Formula & Space group & Case & Theory & Result \\
\hline
Al$_{2}$PAs & P3m1 & +1.2% (0001) biaxial strain & PET-MAD-S 1.6 (machine-learned potential) & energy relative to the unstrained structure 3.368 meV per atom; mean in-plane stress (negative in compression) 2.038 GPa \\
ScPtSb & F-43m & using the ScNiSb cell parameters & r²SCAN & C$_{44}$ 87.81 GPa; VRH Poisson's ratio 0.341; longitudinal sound speed in the polycrystalline material 5.507 km s⁻¹; transverse elastic wave velocity in the polycrystal 2.705 km s⁻¹; θ$_{D}$^el 340.2 K \\
TaWC & C2/m & -1.2% (001) biaxial strain & PBE & mean atomic volume 13 Å^3/atom \\
InGa$_{2}$Al$_{3}$N$_{6}$ & P3m1 & -1.6% (10-10) biaxial strain & PET-OMat-S+D3(BJ) (machine-learned potential) & mean atomic volume 11 Å^3/atom \\